compound	space group	system	functional	remark	equilibrium activation energy Q for diffusion via Al vacancies in the Rh-rich limit, measured from its lowest-energy site [eV]	Q (V_Al mechanism, equilibrium, Al-rich, from the most stable site) [eV]
rhodium aluminide	Pm-3m	Cr in solid solution, rich limits set by the pure elements or spontaneous vacancies, ignoring other compounds	PBEsol on r2SCAN geometries	the same calculation in r2SCAN missed its lab check	3.08	6.56